DFT results

* fluorinated (1̄11) surface of monoclinic HfO₂ with 18.3 F atoms per nm², C atom (bonded to H, O and 2 C) of intact adsorbed AlMe2(OiPr), surface coverage 0.76 nm⁻²: PBEsol ΔSCF on r2SCAN+rVV10 geometries (remark: its lab check passed, but had no case like this; the surface is metastable, as it has a lower form; a bond of the surface opens) binding energy Eb of the carbon 1s level with respect to the vacuum level of the surface without adsorbates (calibrated to one measured line) 293.74 eV
* clean monoclinic ZrO₂(1̄11) surface, C atom (bonded to 3 H and C; one of 2 alike) of intact adsorbed AlMe2(OiPr), surface coverage 0.75 nm⁻²: HSE06 ΔSCF on r2SCAN+rVV10 geometries (remark: its lab check passed, but had no case like this) binding energy Eb of the carbon 1s level with respect to the vacuum level of the surface without adsorbates (calibrated to one measured line) 289.77 eV
* OH-terminated α-cristobalite SiO₂(101) bearing 4.9 single Si–OH groups per square nanometer, C atom (bonded to 3 H and C; one of 3 alike) of intact adsorbed Al(OEt)3, surface coverage 0.61 nm⁻²: r2SCAN ΔSCF on r2SCAN+rVV10 geometries (remark: its lab check passed, but had no case like this) binding energy Eb of the carbon 1s level with respect to the vacuum level of the surface without adsorbates (calibrated to one measured line) 290.08 eV